Calculated properties

loss of one H atom from adsorbed CH3CH2I to the Mo(110) surface, leaving CH2CH2I* and H*, at an oxygen precoverage of 10.7 atoms per nm², lateral cell area: 1.12 nm² | harmonic transition-state theory on r2SCAN+rVV10//rev-vdW-DF2 (remark: the same calculation in rev-vdW-DF2 missed its lab check on clean surfaces' barriers; the layer has a lower arrangement that the search missed; the barrier may be too high, as the path starts above the reactants' lowest state; the layer rearranges into a higher form than its reference, and a lower one may exist; any barrier to entering the layer is left out; further bonds break past the saddle) | log10 of the reactive sticking coefficient at 300 °C, neglecting site blocking by the layer: -2.8
the reaction CH3CH2I* → C2H5* + I* on Rh(111) precovered with 3.0 PF3 per nm², 1.01 nm² cell | harmonic transition-state theory on rev-vdW-DF2 (remark: this method missed its lab check on clean surfaces' barriers; any barrier to entering the layer is left out) | log10 of the reactive sticking coefficient at 300 °C, neglecting site blocking by the layer: 0.0
the reaction HCHO* → HCO* + H* on Ru(0001) precovered with 5.9 Cl per nm², 1.02 nm² cell | harmonic transition-state theory on r2SCAN+rVV10//rev-vdW-DF2 (remark: the same calculation in rev-vdW-DF2 missed its lab check on clean surfaces' barriers; any barrier to entering the layer is left out) | log10 of the reactive sticking coefficient at 300 °C, neglecting site blocking by the layer: 0.0